compound & symmetry & theory & shear modulus [GPa] & Young's modulus [GPa] \\
\hline
PaFrS3 & Pm-3m & r2SCAN+rVV10 & 37 & 95 \\